formula  symmetry  case  functional  remark  specific surface energy [J/m²]  expt.
TlI  Fm-3m  (001) surface, 7.1 Å film  PET-OMat-S (machine-learned potential)  -  0.04  -
PdNiGe(100) slab  P4/nmm, tetragonal  3.6 Å thick film  PET-OMAD-S (machine-learned potential)  -  1.63  -
Zr2GeSi3(001) slab  C2/m, monoclinic  22.3 Å thick film  PBE  -  1.24  -
zinc-blende ZnSe(110) slab  F-43m, cubic  10.0 Å thick film  BLYP+D3(BJ)  -  0.76  surface energy 0.6 J/m² ((110) face, fracture energy, fracture experiments)
GeSi4C(010) slab  Imm2, orthorhombic  3.6 Å thick film  LDA  -  1.15  -
ScCuS2(11-20) slab  P3m1, trigonal  3.8 Å thick film  PBE  -  0.42  -
CoAg  P-6m2  (11-20) surface, 5.4 Å film  RPBE  doubtful: it includes the strain energy of another functional's geometry  1.03  -
CaCuP(11-20) slab  P63/mmc, hexagonal  4.0 Å thick film  SevenNet-l3i5 (machine-learned potential)  -  0.96  -
rutile-type SiO2(100) slab  -  8.4 Å thick film  PET-OMat-S (machine-learned potential)  -  1.00  SiO2 (amorphous): mean surface energy 0.26 J/m² (296 K, total surface energy, anhydrous, heat of solution)
Nd2O2Te(101) slab  I4/mmm, tetragonal  3.8 Å thick film  PBEsol  -  0.70  -
InAl2P2As(100) slab  Imm2, orthorhombic  6.0 Å thick film  PBEsol  -  0.86  -
CoPdSi2(100) slab  P21, monoclinic  4.6 Å thick film  SevenNet-0 (machine-learned potential)  -  0.78  -
TiHfCN(11-20) slab  R3m, rhombohedral  7.8 Å thick film  vdW-DF-cx  doubtful: it includes the strain energy of another functional's geometry  3.64  -
MgAu2TiGe2  R3m  (11-20) surface, 4.3 Å film  PBE  doubtful: it includes the strain energy of another functional's geometry  1.06  -
SrCu2Ge2(100) slab  I4/mmm, tetragonal  4.2 Å thick film  PBEsol  -  1.06  -
TiIrO4(010) slab  P21/c, monoclinic  4.8 Å thick film  MACE-MPA-0 (machine-learned potential)  -  1.10  -
α-ThSi2-type SrSi2(110) slab  -  14.0 Å thick film  PBEsol  -  0.79  -
tetragonal CaWO4(001) slab  -  11.5 Å thick film  PBE  -  0.41  -
ZnAs  Pbca  (001) surface, 11.5 Å film  PBEsol+U  doubtful: it includes the strain energy of another functional's geometry  0.51  -
SrCu2O3  Cmmm  (100) surface, 9.8 Å film  PBEsol  -  0.96  -
ferroelectric LiTaO3  R3c  (11-20) surface, 7.7 Å film  PBE  doubtful: it includes the strain energy of another functional's geometry  1.31  -
PbSnSSe(11-20) slab  R3m, rhombohedral  4.2 Å thick film  PBEsol  -  0.23  -
Nb2AsP(010) slab  Imm2, orthorhombic  6.8 Å thick film  LDA  doubtful: it includes the strain energy of another functional's geometry  2.81  -
tetragonal TlSe  I4/mcm  (101) surface, 5.4 Å film  MACE-MPA-0 (machine-learned potential)  -  0.16  -
W(111) slab  Im-3m, cubic  4.6 Å thick film  PBE  -  3.51  W (bcc, Im-3m): mean surface energy 2.8 J/m²
AgAl3(100) slab  C2/m, monoclinic  9.6 Å thick film  PBE  -  0.63  -
wurtzite CuCl  P63mc  (10-10) surface, 9.7 Å film  PET-OMAD-S (machine-learned potential)  -  -0.10  -
LaAgSb2(100) slab  P4/nmm, tetragonal  6.6 Å thick film  r²SCAN  doubtful: it includes the strain energy of another functional's geometry  0.97  -
K5Cl3Br2  R-3m  (11-20) surface, 9.0 Å film  PET-MAD-S 1.6+D3(BJ) (machine-learned potential)  -  0.36  -
PdSbSe(001) slab  P213, cubic  9.5 Å thick film  r2SCAN+rVV10  doubtful: it includes the strain energy of another functional's geometry  0.67  -
WN(10-10) slab  P63mc, hexagonal  10.0 Å thick film  RPBE  doubtful: it includes the strain energy of another functional's geometry  0.64  -
zinc-blende InSb(110) slab  -  7.0 Å thick film  PBE  -  0.37  -